B3LYP-D4/C-PCM run on intermediate in the aqueous oxidation of the Si-As bond of SiH2(OH)-AsH2 (a cluster model of arsenic-doped silicon) by H2O2 with NH3, 3 further explicit waters, etchant at 1 mol/L, its parts already together, multistep oxidation; at this point: adduct finished: Si-As distance (bond to the leaving group) = 2.534 Å
B3LYP-D4/C-PCM run on the first transition state in the aqueous oxidation of the Si-As bond of SiH2(OH)-AsH2 (a cluster model of arsenic-doped silicon) by peracetic acid with HF, 3 further explicit waters, etchant at 1 mol/L, its parts already together, multistep oxidation; at this point: Si-O forms and H transfer finished: Si-As distance (bond to the leaving group) = 2.435 Å, magnitude of the imaginary frequency = 161 cm-1, Si-O distance (forming bond) = 2.167 Å, angle between the forming bond and the bond to the leaving group = 174 degrees